Calculated properties

r2SCAN run on Cu finished: shear modulus = 58 GPa, Young's modulus = 155 GPa; vs lab value: shear modulus 48.3 GPa (293 K, isotropic aggregate), Young's modulus 120 GPa (fcc)
r2SCAN run on ordered Hf0.5Zr0.5Os(331) surface (Fm-3m) finished: surface energy = 2.91 J/m²
r2SCAN run on InAu2Sc(111) surface (Fm-3m) finished: work function = 4.48 eV
r2SCAN run on CoCa15S16 (I4/mmm) finished: theoretical band gap = 1.42 eV
r2SCAN+rVV10 run on ZrIn3 (I4/mmm) finished: formation energy = -0.36 eV per atom
r2SCAN+rVV10 run on Sn3Li (I4/mmm) finished: formation energy = -0.07 eV per atom
r2SCAN+rVV10 run on Heusler AlHfCu2(111) surface (Fm-3m) finished: surface energy = 2.28 J/m²